DFT results

| crystal | symmetry | theory | result |
|---|---|---|---|
| cubic MnZrF6 | Fm-3m | r2SCAN+U | mean Mn Bader volume 10.0 Å3; mean Zr Bader volume 9.9 Å3; mean F Bader volume 17.0 Å3 |
| Ti2Mn3Ga | P63/mmc | DFT-r2SCAN | ρ × λ (worst axis) 29.8 ×10⁻¹⁶ Ω m² |
| trigonal NiSnBr6 | P-31c | r2SCAN+U+rVV10 | mean Bader charge on nickel atoms 1.02 e; mean Bader charge on tin atoms 1.79 e; mean Bader charge on bromine atoms -0.47 e |
| Ba2Ni4InSn | P-3m1 | DFT-r2SCAN | ρ × λ (worst axis) 147 ×10⁻¹⁶ Ω m² |
| rhombohedral Mg3SnBr8 | R-3m | r2SCAN+rVV10 | cell volume per atom 28.7 Å³/atom |
| TiVMoRh | P4mm | DFT-r2SCAN | EFG V_zz (Ti) 0.15 ×10²¹ V/m²; (V_xx − V_yy)/V_zz at the Ti site 0.00; unsigned quadrupole coupling constant (QCC) of Ti 0.883 MHz; highest zero-field quadrupole resonance frequency of the Ti nuclei 0.189 MHz; EFG V_zz (V) 0.37 ×10²¹ V/m²; (V_xx − V_yy)/V_zz at the V site 0.00 |
| cubic HfFe4Rh | F-43m | DFT-r2SCAN | calculated E_g^SOC 0.00 eV |
| tetragonal Zr2TiCu | P4/mmm | DFT-r2SCAN | ε_2^inter(3 eV) 13; ε_2^inter(5 eV) 8.3 |